{"compound": "amorphous InZnO_x (In/Zn = 1/1)", "system": "Zn atom (neighbours O at 1.99, 2.01 and 2.03 Å; H at 1.66 Å; nearest metal Zn at 2.77 Å; 1.66 Å from the defect) at an O vacancy with one H 4.1 Å away (charge -1; as H on metal; the missing O was bonded to 2 In and 2 Zn; the metals nearest to the vacant site are Zn at 1.6 Å, In at 1.8 Å, In at 2.5 Å, In at 3.1 Å and Zn at 3.3 Å)", "method": "HSE06 ΔSCF on r2SCAN geometries", "remark": "not checked against measurements; a learned potential made the glass; metals trap two of the electrons, and in HSE06 such forms are almost never as stable as charge +1; without the cell's charged background, about 0.2 eV higher per unit of positive charge", "ΔEB(Zn 2p) with respect to the pristine-film Zn average [eV]": 0.35}
{"compound": "bilayer of a-Al2O3 on top of a-In3GaZn2O8", "system": "Zn atom (bonded to 4 O at 1.93 to 2.02 Å; 3.1 Å from the defect's centre; 0.5 Å into the amorphous In3GaZn2O8 from the interface) at an O vacancy with added NH (charge +6; 0.6 Å into the amorphous In3GaZn2O8 from the interface) in a stack", "method": "HSE06 ΔSCF", "remark": "atoms' shifts narrowly missed their lab check; one small model of the interface; includes a wider rearrangement of the stack; an unsure alignment; atoms move off their sites; the passivant doesn't stay bonded at the defect", "Zn 2p core-level shift with respect to the mean binding energy in the interior of a-In3GaZn2O8 without the defect [eV]": 1.90}
{"compound": "amorphous GaZnO_x (Ga/Zn = 2/1)", "system": "Zn atom (neighbours O at 1.91, 1.94, 1.98 and 2.15 Å; nearest metal Zn at 2.89 Å; 2.56 Å from the defect) at interstitial H (charge +1; as a hydroxyl; nearest metals Ga at 2.3 Å, Zn at 2.6 Å, Zn at 2.6 Å, Ga at 3.1 Å and Zn at 3.1 Å)", "method": "LAK ΔSCF on r2SCAN geometries", "remark": "not checked against measurements; a learned potential made the glass; without the cell's charged background, about 0.2 eV higher per unit of positive charge", "ΔEB(Zn 2p) with respect to the pristine-film Zn average [eV]": 0.19}
{"compound": "amorphous InZnO_x (In/Zn = 2/1)", "system": "Zn atom (neighbours O at 1.91, 1.97, 2.04 and 2.06 Å; nearest metal Zn at 2.89 Å; 3.25 Å from the defect) at interstitial H (charge +1; as a hydroxyl; nearest metals Zn at 2.4 Å, In at 2.6 Å, In at 2.8 Å, In at 2.9 Å and In at 3.0 Å)", "method": "HSE06 ΔSCF on r2SCAN geometries", "remark": "not checked against measurements; a learned potential made the glass; the structure isn't a minimum in HSE06; without the cell's charged background, about 0.2 eV higher per unit of positive charge", "ΔEB(Zn 2p) with respect to the pristine-film Zn average [eV]": 0.60}
{"compound": "amorphous oxide with a metal composition of In:Ga:Zn = 1:3:2", "system": "Zn atom (neighbours O at 1.95, 1.99 and 2.19 Å; H at 1.57 Å; nearest metal Ga at 2.84 Å; 1.57 Å from the defect) at an O vacancy holding one H (charge -1; as H on metal; the missing O was bonded to 2 Ga and 1 Zn; nearest metals Ga at 1.5 Å, Ga at 1.6 Å, Zn at 2.0 Å, Ga at 3.5 Å and Zn at 3.5 Å)", "method": "r2SCAN ΔSCF", "remark": "not checked against measurements; a learned potential made the glass; metals trap two of the electrons, and in HSE06 such forms are almost never as stable as charge +1; without the cell's charged background, about 0.2 eV higher per unit of positive charge", "ΔEB(Zn 2p) with respect to the pristine-film Zn average [eV]": -0.06}
{"compound": "amorphous InZnO_x (In/Zn = 1/5)", "system": "Zn atom (with a share of the trapped electrons; neighbours O at 1.95, 2.04 and 2.06 Å; nearest metal Zn at 2.46 Å; 1.81 Å from the defect) at an O vacancy (charge 0; the missing O was bonded to 4 Zn; nearest metals Zn at 1.7 Å, Zn at 1.7 Å, Zn at 1.8 Å, Zn at 2.4 Å and Zn at 3.2 Å)", "method": "LAK ΔSCF on r2SCAN geometries", "remark": "not checked against measurements; a learned potential made the glass", "ΔEB(Zn 2p) with respect to the pristine-film Zn average [eV]": 0.30}
{"compound": "amorphous Ga-Zn oxide (Ga:Zn = 1:1)", "system": "Zn atom (neighbours O at 1.89, 2.02, 2.06 and 2.15 Å; nearest metal Ga at 2.80 Å; 2.44 Å from the defect) at interstitial H (charge +1; as a hydroxyl; nearest metals Zn at 2.4 Å, Zn at 2.5 Å, Zn at 2.5 Å, Ga at 3.0 Å and Zn at 3.0 Å)", "method": "LAK ΔSCF on r2SCAN geometries", "remark": "not checked against measurements; a learned potential made the glass; without the cell's charged background, about 0.2 eV higher per unit of positive charge", "ΔEB(Zn 2p) with respect to the pristine-film Zn average [eV]": 0.59}
{"compound": "bilayer of a-HfO2 on top of a-InGaZn4O7", "system": "Zn atom (bonded to 4 O at 1.93 to 2.03 Å; 2.7 Å from the defect's centre; 0.3 Å into the amorphous HfO2 from the interface) at an O vacancy (charge +2; 2.0 Å into the amorphous InGaZn4O7 from the interface) in a stack", "method": "PBEsol ΔSCF on HSE06 geometries", "remark": "atoms' shifts narrowly missed their lab check; one small model of the interface; includes a wider rearrangement of the stack; atoms move off their sites; includes this model's interface dipole", "Zn 2p core-level shift with respect to the mean binding energy in the interior of a-InGaZn4O7 without the defect [eV]": 0.29, "initial-state Zn 2p CLS vs. the mean line of the defect-free a-InGaZn4O7 interior [eV]": 0.37, "final-state shift ΔEFS(Zn 2p) vs. the mean line inside a-InGaZn4O7 without the defect [eV]": -0.08}
{"compound": "amorphous In-Ga-Zn oxide (In:Ga:Zn = 1:1:2)", "system": "Zn atom (neighbours O at 1.88, 1.89 and 1.95 Å; nearest metal In at 2.95 Å; 2.12 Å from the defect) at an O vacancy (charge +2; the missing O was bonded to 1 Ga and 3 Zn; nearest metals Zn at 2.1 Å, Zn at 2.3 Å, Ga at 2.9 Å, Zn at 2.9 Å and Zn at 3.4 Å)", "method": "LAK ΔSCF on r2SCAN geometries", "remark": "not checked against measurements; a learned potential made the glass; without the cell's charged background, about 0.2 eV higher per unit of positive charge", "ΔEB(Zn 2p) with respect to the pristine-film Zn average [eV]": 0.62}
{"compound": "amorphous GaZnO_x (Ga/Zn = 1/2)", "system": "Zn atom (neighbours O at 1.85, 1.90, 2.03 and 2.31 Å; nearest metal Zn at 2.82 Å; 2.3 Å from the defect) at an O vacancy (charge +2; the missing O was bonded to 1 Ga and 2 Zn; nearest metals Zn at 2.3 Å, Zn at 2.6 Å, Ga at 2.9 Å, Zn at 3.1 Å and Zn at 3.1 Å)", "method": "LAK ΔSCF on r2SCAN geometries", "remark": "not checked against measurements; a learned potential made the glass; without the cell's charged background, about 0.2 eV higher per unit of positive charge", "ΔEB(Zn 2p) with respect to the pristine-film Zn average [eV]": 0.58}
{"compound": "amorphous oxide with a metal composition of In:Ga:Zn = 1:3:6", "system": "Zn atom (with a share of the trapped electrons; neighbours O at 2.01, 2.16 and 2.20 Å; nearest metal Zn at 2.39 Å; 2.74 Å from the defect) at interstitial H (charge -1; as a hydroxyl; nearest metals Zn at 2.3 Å, Zn at 2.5 Å, Ga at 2.6 Å, Ga at 2.6 Å and Zn at 2.7 Å)", "method": "LAK ΔSCF on r2SCAN geometries", "remark": "not checked against measurements; a learned potential made the glass; it may ionize in a larger cell; metals trap two of the electrons, and in HSE06 such forms are almost never as stable as charge +1; without the cell's charged background, about 0.2 eV higher per unit of positive charge", "ΔEB(Zn 2p) with respect to the pristine-film Zn average [eV]": -0.13}
{"compound": "amorphous In-Ga-Zn oxide (In:Ga:Zn = 2:1:1)", "system": "Zn atom (neighbours O at 1.94, 2.05, 2.16 and 2.19 Å; H at 1.66 Å; nearest metal In at 3.09 Å; 1.66 Å from the defect) at an O vacancy holding one H (charge -1; as H on metal; the missing O was bonded to 1 In, 1 Ga and 1 Zn; nearest metals Ga at 1.5 Å, In at 1.8 Å, Zn at 2.1 Å, In at 3.6 Å and In at 3.6 Å)", "method": "LAK ΔSCF on r2SCAN geometries", "remark": "not checked against measurements; a learned potential made the glass; it may ionize in a larger cell; metals trap two of the electrons, and in HSE06 such forms are almost never as stable as charge +1; without the cell's charged background, about 0.2 eV higher per unit of positive charge", "ΔEB(Zn 2p) with respect to the pristine-film Zn average [eV]": -0.18}
{"compound": "amorphous oxide with a metal composition of In:Ga:Zn = 5:1:6", "system": "nearest metal to an H on metal at an O vacancy holding two H (charge 0)", "method": "r2SCAN ΔSCF", "remark": "not checked against measurements; a learned potential made the glass; some sites include a lasting rearrangement of the glass", "Zn 2p ⟨ΔEb⟩ over 6 Zn sites (zero at the mean Zn binding energy of the film without defects) [eV]": 0.09, "Zn 2p CLS (min. of 6 Zn sites, site BE minus average Zn BE in the defect-free film) [eV]": -0.14, "Zn 2p BE shift vs. the defect-free film's Zn mean (highest of 6 sites occupied by Zn) [eV]": 0.37, "Zn 2p binding energy shift scatter (1σ, 6 sites where the selected atom is Zn) [eV]": 0.19, "ΔBE(Zn 2p) vs. the defect-free film's Zn mean, avg. of the 3 sites bonded to 3 O + 1 H [eV]": 0.26, "ΔBE(Zn 2p) vs. the defect-free film's Zn mean, avg. of the 3 sites bonded to 4 O + 1 H [eV]": -0.07}
{"compound": "amorphous InZnO_x (In/Zn = 5/1)", "system": "Zn atom (neighbours O at 2.03, 2.09, 2.10 and 2.15 Å; H at 1.76 Å; nearest metal Zn at 2.79 Å; 1.76 Å from the defect) at interstitial H (charge -1; as H on metal; nearest metals Zn at 1.8 Å, In at 2.0 Å, In at 3.3 Å, In at 3.3 Å and In at 3.4 Å)", "method": "LAK ΔSCF on r2SCAN geometries", "remark": "not checked against measurements; a learned potential made the glass; usually not the lowest form at this charge; without the cell's charged background, about 0.2 eV higher per unit of positive charge", "ΔEB(Zn 2p) with respect to the pristine-film Zn average [eV]": -0.06}
{"compound": "amorphous In-Ga-Zn oxide (In:Ga:Zn = 2:1:3)", "system": "Zn atom (neighbours O at 1.95, 1.96, 1.99 and 2.13 Å; nearest metal Ga at 2.80 Å), defect-free, quenched sample 5", "method": "HSE06 ΔSCF on r2SCAN geometries", "remark": "not checked against measurements; a learned potential made the glass", "ΔEB(Zn 2p) with respect to the pristine-film Zn average [eV]": 0.34}
{"compound": "amorphous oxide with a metal composition of In:Ga:Zn = 3:2:1", "system": "Zn atom (neighbours O at 1.95, 1.96 and 1.97 Å; H at 1.85 Å; nearest metal Zn at 3.09 Å; 1.85 Å from the defect) at an O vacancy holding one H (charge +1; as H on metal; the missing O was bonded to 1 In, 1 Ga and 2 Zn; nearest metals In at 2.0 Å, Zn at 2.1 Å, Zn at 2.3 Å, Ga at 2.5 Å and In at 3.6 Å)", "method": "r2SCAN ΔSCF", "remark": "not checked against measurements; a learned potential made the glass; includes a lasting rearrangement of the glass; without the cell's charged background, about 0.2 eV higher per unit of positive charge", "ΔEB(Zn 2p) with respect to the pristine-film Zn average [eV]": 0.38}
{"compound": "amorphous InZnO_x (In/Zn = 1/3)", "system": "Zn atom (neighbours O at 1.95, 1.98, 1.99 and 2.07 Å; nearest metal Zn at 2.81 Å; 2.43 Å from the defect) at interstitial H (charge +1; as a hydroxyl; nearest metals Zn at 2.4 Å, Zn at 2.4 Å, Zn at 2.6 Å, In at 2.6 Å and In at 2.9 Å)", "method": "LAK ΔSCF on r2SCAN geometries", "remark": "not checked against measurements; a learned potential made the glass; without the cell's charged background, about 0.2 eV higher per unit of positive charge", "ΔEB(Zn 2p) with respect to the pristine-film Zn average [eV]": 0.03}
{"compound": "wurtzite gallium(III) nitride", "space_group": "P63mc", "system": "Zn-Be pair (Zn_Ga–Be_i), charge +1, atom: Zn with 4 N at 1.91 to 2.16 Å and 1 Be at 2.23 Å, part of the defect", "method": "PBEsol ΔSCF on r2SCAN geometries", "remark": "such values missed their lab check, which had only other elements", "Zn 2p core-level shift with respect to Zn_Ga in the -1 charge state [eV]": 1.52}
{"compound": "amorphous Ga-Zn oxide (Ga:Zn = 1:5)", "system": "Zn atom (neighbours O at 1.97 and 2.02 Å; H at 1.67 Å; nearest metal Ga at 2.70 Å; 1.67 Å from the defect) at an O vacancy with one H 2.5 Å away (charge -1; as H on metal; the missing O was bonded to 1 Ga and 3 Zn; the metals nearest to the vacant site are Ga at 1.6 Å, Zn at 1.6 Å, Zn at 1.7 Å, Zn at 2.5 Å and Ga at 3.2 Å)", "method": "r2SCAN ΔSCF", "remark": "not checked against measurements; a learned potential made the glass; metals trap two of the electrons, and in HSE06 such forms are almost never as stable as charge +1; without the cell's charged background, about 0.2 eV higher per unit of positive charge", "ΔEB(Zn 2p) with respect to the pristine-film Zn average [eV]": 0.45}
{"compound": "bilayer of a-SiO2 on top of a-InGaZnO4", "system": "Zn atom (bonded to 4 O at 1.88 to 2.08 Å; 2.0 Å from the defect's centre; 1.1 Å into the amorphous InGaZnO4 from the interface) at an O vacancy (charge +2; 2.2 Å into the amorphous InGaZnO4 from the interface) in a stack", "method": "HSE06 ΔSCF", "remark": "atoms' shifts narrowly missed their lab check; one small model of the interface; includes a wider rearrangement of the stack; an unsure alignment; the defect has rebonded away from its first site", "Zn 2p core-level shift with respect to the mean binding energy in the interior of a-InGaZnO4 without the defect [eV]": 0.02}
{"compound": "amorphous InZnO_x (In/Zn = 1/2)", "system": "Zn atom (neighbours O at 1.92, 1.94, 1.98 and 2.05 Å; nearest metal Zn at 2.96 Å; 3.49 Å from the defect) at interstitial H (charge +1; as a hydroxyl; nearest metals Zn at 2.5 Å, In at 2.6 Å, Zn at 2.6 Å, Zn at 2.6 Å and In at 3.0 Å)", "method": "HSE06 ΔSCF on r2SCAN geometries", "remark": "not checked against measurements; a learned potential made the glass; includes a lasting rearrangement of the glass; without the cell's charged background, about 0.2 eV higher per unit of positive charge", "ΔEB(Zn 2p) with respect to the pristine-film Zn average [eV]": -0.24}
{"compound": "amorphous oxide with a metal composition of In:Ga:Zn = 10:1:1", "system": "Zn atom (neighbours O at 1.89, 1.95, 1.96 and 1.96 Å; nearest metal In at 2.91 Å), defect-free, quenched sample 6", "method": "LAK ΔSCF on r2SCAN geometries", "remark": "not checked against measurements; a learned potential made the glass", "ΔEB(Zn 2p) with respect to the pristine-film Zn average [eV]": -0.59}
{"compound": "amorphous In-Ga-Zn oxide (In:Ga:Zn = 3:1:1)", "system": "Zn atom (with a share of the trapped electrons; neighbours O at 1.96, 1.97 and 2.18 Å; nearest metal Zn at 2.51 Å; 1.55 Å from the defect) at an O vacancy with one H 2.1 Å away (charge -1; as H on metal; the missing O was bonded to 1 In and 3 Zn; the metals nearest to the vacant site are Zn at 1.6 Å, Zn at 1.9 Å, In at 2.0 Å, Zn at 2.7 Å and Zn at 3.3 Å)", "method": "HSE06 ΔSCF on r2SCAN geometries", "remark": "not checked against measurements; a learned potential made the glass; it may ionize in a larger cell; metals trap two of the electrons, and in HSE06 such forms are almost never as stable as charge +1; without the cell's charged background, about 0.2 eV higher per unit of positive charge", "ΔEB(Zn 2p) with respect to the pristine-film Zn average [eV]": -0.06}
{"compound": "amorphous oxide with a metal composition of In:Ga:Zn = 1:1:4", "system": "Zn atom (with a share of the trapped electrons; neighbours O at 1.98, 2.04 and 2.07 Å; nearest metal Zn at 2.60 Å; 1.57 Å from the defect) at an O vacancy (charge 0; the missing O was bonded to 4 Zn; nearest metals Zn at 1.6 Å, Zn at 1.9 Å, Zn at 1.9 Å, Zn at 3.0 Å and In at 3.6 Å)", "method": "LAK ΔSCF on r2SCAN geometries", "remark": "not checked against measurements; a learned potential made the glass", "ΔEB(Zn 2p) with respect to the pristine-film Zn average [eV]": -0.14}